Calculated properties

compound & symmetry & system & theory & remark & result \\
\hline
PtCu2 & P-3m1 & (11-20) surface, 4.0 Å film & PBEsol & - & average DOS within approximately ±0.2 eV of the Fermi level 0.865 states/eV per atom \\
Ti₂Mo₃ & C2/m & (100) surface, 6.3 Å thick film & r2SCAN & - & work function Φ 3.38 eV \\
wolframite-type scandium niobate & P2/c & phosphorus dopant on an oxygen site (P_O) (next to 1 Nb and 2 Sc), on 1 of 16 sublattice sites & B3PW91 & - & computed energy separation between the highest filled and lowest empty states 1.688 eV; total magnetic moment per cell 1 μ_B; largest single-site spin moment (m_max) 0.263 μ_B \\
Zr₄AsSe₃S₂ & C2/m & - & TM & doubtful: it includes the strain energy of another functional's geometry & formation energy -1.45 eV per atom \\
LaPd6Cu6 & C2/m & neutral Pd vacancy (site 2 of 3), 26-atom cell & HSE12s & - & average DOS within approximately ±0.4 eV of the Fermi level 0.230 states/eV per atom \\
ScSe₂ & - & slab model of the (001) surface, about 10 Å thick, with tellurium in place of the outermost selenium & LDA & - & CBM depth below vacuum 4.24 eV \\
YPSe₄ & P1̄ & - & rVV10 & without LO-TO splitting & ω_max(Γ) 430 cm^-1 \\
WAlO₄ & C2/m & phosphorus dopant on an oxygen site (P_O) (site 1 of 3), 4.17% P substitution & DD-RSH-CAM & doubtful: the result may owe much to the strain of another method's geometry & computed maximum bandgap in the neighbourhood of the Fermi energy 1.560 eV; computed energy separation between the highest filled and lowest empty states 1.560 eV \\
Pd4Ag & Immm & (001) surface, 13.8 Å film & HSE06 & doubtful: it includes the strain energy of another functional's geometry & surface energy 1.63 J/m² \\
HfSHBr & - & Ta substituting for Hf in a sheet, 1 in 9 & LAK & - & computed maximum bandgap in the neighbourhood of the Fermi energy 2.036 eV; computed energy separation between the highest filled and lowest empty states 0.000 eV \\
FrTl₂F₇ & Cmmm & neutral native fluorine interstitial (Fᵢ), 30-atom supercell, elemental reference states & r2SCAN+rVV10 & doubtful: it includes the strain energy of another functional's geometry & formation energy E_f 0.53 eV \\
Sc₃CAs & Cmcm & (100) surface, 5.3 Å thick film & r2SCAN+SOC & doubtful: it includes the strain energy of another functional's geometry & surface energy 1.78 J/m² \\